With r2SCAN+rVV10, we obtain for a free-standing (100) film of 8 cation layers cut from tetragonal (P42/nmc) Hf0.5Zr0.5O2 (indexed on a 3.6 × 3.6 × 5.2 Å cell, Hf and Zr in alternate planes, with 1 × (O replaced by NH) on each face per 37 Å² cell) (remark: not checked against measurements; it may have no barrier to the lower form; only metastable) a ⟨d<sub>M</sub>–O⟩ for surface μ_3-O of 2.15 Å, a mean Bader charge of 3-coordinate oxygen at the surface of -1.33 e, an average metal–OH bond length of surface μ_2-OH of 2.30 Å and a mean Bader charge q<sub>B</sub> of surface OH species shared by 2 metal centres of -0.74 e.